r2SCAN+rVV10 gives CsTlCrGeBr6 (F-43m) (remark: the magnetic order is undecided) a magnetic moment per atom of 0.40 μB per atom.
r2SCAN meta-GGA predicts that TaN2 (No. 12) has a magnetic moment per atom of 0.00 μB per atom.
r2SCAN+rVV10 predicts that Ta2Te5 (No. 11) has a magnetic moment per atom of 0.00 μB per atom.
r2SCAN+U predicts that Zn4Fe19O32 (No. 8) has a magnetic moment per atom of 1.16 μB per atom.
r2SCAN meta-GGA predicts that Sc2TiSi (No. 57) (remark: the magnetic order is undecided) has a magnetic moment per atom of 0.03 μB per atom.
r2SCAN+rVV10 gives Sc2Zr3S5 (P-6m2) a magnetic moment per atom of 0.00 μB per atom.
r2SCANh gives CuFeRh2O5 (P-6m2) a magnetic moment per atom of 0.00 μB per atom.
r2SCAN meta-GGA gives LuVGe (No. 139) a magnetic moment per atom of 0.00 μB per atom.
r2SCAN meta-GGA predicts that Ca2UO5 (No. 14) has a magnetic moment per atom of 0.00 μB per atom.
r2SCAN meta-GGA gives Ti3TaC4 (No. 221) a magnetic moment per atom of 0.00 μB per atom.
r2SCAN+U predicts that K2Ba2Cu5Ti5F36 (No. 2) has a magnetic moment per atom of 0.02 μB per atom.
r2SCAN meta-GGA predicts that CaSO4 (No. 198) has a magnetic moment per atom of 0.00 μB per atom.
r2SCAN meta-GGA gives Mg2Nb3W5 (No. 11) a magnetic moment per atom of 0.00 μB per atom.
r2SCAN meta-GGA gives CaMnBeP2 (No. 14) a magnetic moment per atom of 0.00 μB per atom.
r2SCAN meta-GGA gives SrGa2Ge2O8 (No. 14) a magnetic moment per atom of 0.00 μB per atom.
r2SCAN+rVV10 predicts that SiTe2 (No. 122) has a magnetic moment per atom of 0.00 μB per atom.